DFT results

Formula; Space group; Case; Theory; Result
TiPtPd2Si4; Pm; -1% uniaxial strain along [010]; GGA-PBEsol; "maximum first-shell bond length around silicon 2.704 Å; strain averaged over the two transverse directions 0.379 %"
HfZrSi2O8; I-4, No. 82; +2% [001] uniaxial strain; HSE; theoretical band-gap energy 6.16 eV